formula, system, theory, remark, result
bare Co(0001), "surface Co atom (bonded to 9 Co, and to Cl of the adsorbate; 0.1 Å above the adsorbate-free surface's top heavy atom) beside intact adsorbed SiMe3Cl, coverage 1.19 per nm²", r2SCAN on r2SCAN+rVV10 geometries, "at best metastable, as a reacted form is lower", Co Bader charge (ground state) 0.08 e; atoms-in-molecules (AIM) charge on Co with the core vacancy present and its charge counted -0.02 e; spin magnetic moment localised on the cobalt site in the ground state (GS) 1.83 Bohr magnetons; local spin moment of Co in the presence of the core hole 0.53 Bohr magnetons
adsorbate-free (111) surface of CoSi2 with Si/Co/Si as its top three atomic layers, "surface Co atom (bonded to 7 Si, and to Cl of the adsorbate; 0.5 Å below the adsorbate-free surface's top heavy atom) beside reacted SiH2Cl2 (split into ClH2Si (on Co and Si) and Cl (on Co and Si)), surface coverage 0.91 nm⁻²", r2SCAN on r2SCAN+rVV10 geometries, other products may be lower, Co Bader charge (ground state) -0.80 e; atoms-in-molecules (AIM) charge on Co with the core vacancy present and its charge counted -0.55 e